Simulation summary

| Compound | Space group | Theory | Result |
|---|---|---|---|
| ZrPd4Zn3 | R-3m, no. 166 | r2SCAN | real part of the dielectric function at 633 nm 2.0; imaginary part of the dielectric function at 633 nm 15 |
| silver oxalate | P21/c, no. 14 | r2SCAN shifted to the HSE06 gap | refractive index extrapolated to infinite wavelength 1.92; high-frequency dielectric constant ε_∞ 3.71; refractive index at 589 nm 1.97; Δn(λ → ∞) 0.279; optical birefringence at 589 nm 0.304; Abbe's number 26 |
| AgCrPuO6 | P-31c, no. 163 | r2SCAN+U | average volume per atom 12.5 Å³ per atom |
| NH4SbF6 | C2/c, no. 15 | HSE06 | theoretical band gap E_g 7.67 eV |